Computed values

[HSE06] SrCaLa2In4 (R-3m): electronic density of states near the Fermi level (within about 0.4 eV) = 0.546 states/eV per atom
[PBEsol] rhombohedral Sc2Hf2Zr(10-11) surface (#166), 8.2 Å film: surface energy = 1.65 J/m2
[HSE06] rhombohedral KNCO(11-20) surface (#160), 12.5 Å film: theoretical smallest direct gap = 5.550 eV
[HSE06] cubic TaMnCo2(1 1 0) surface (#225), 6.2 Å film: net magnetic moment μ = 1.55 Bohr magnetons per atom